{"formula": "AgSbO3/LaGaO3 on LaGaO3(001)", "xc": "a dielectric-dependent hybrid with spin–orbit coupling", "valence-band offset (first layer minus the second layer) [eV]": 0.796, "computed energy gap of the first layer [eV]": 1.029, "computed energy gap of the second layer [eV]": 5.822}
{"formula": "a-AlBO3 on top of InGaP2", "xc": "r²SCAN with hybrid band edges", "remark": "a learned potential made the glass; this method failed its lab check", "conduction-band offset (insulator minus the semiconductor) [eV]": 3.414, "valence-band offset (semiconductor minus the insulator) [eV]": 3.325}
{"formula": "InNb on amorphous SiO2", "xc": "r²SCAN with HSE06 band edges", "remark": "a learned potential made the glass; doubtful", "p-SBH [eV]": 5.163}
{"formula": "In (101) on an YPO4 (100) substrate", "xc": "r²SCAN+rVV10", "vertical distance across the interface [angstrom]": 2.42}
{"formula": "Sb2Te3 on SbI3", "xc": "HSE06 with r²SCAN's spin-orbit shift", "computed energy gap of the bottom layer [eV]": 2.416, "computed energy gap of the top layer [eV]": 0.718}
{"formula": "YPtSb (100) [F-43m]/HfGeO4 (001) [I4_1/a]", "xc": "r²SCAN+rVV10 with HSE06 band edges", "valence-band offset (film minus the substrate) [eV]": 5.27, "conduction-band offset (film minus the substrate) [eV]": -0.33}
{"formula": "InGaP2 (110) covered by NbCrN", "xc": "r²SCAN with HSE06 band edges", "remark": "this method failed its lab check", "n-SBH [eV]": 0.63, "p-SBH [eV]": 1.11}
{"formula": "Si3Ge (112) [P-4m2] [diamond structure (110)] on BaS (100) [Fm-3m]", "xc": "r²SCAN+rVV10", "work per unit area to separate the interface into two free surfaces [J/m^2]": 0.57, "closest atomic contact across the interface [angstrom]": 2.23, "dipole potential step across the interface [eV]": 2.49}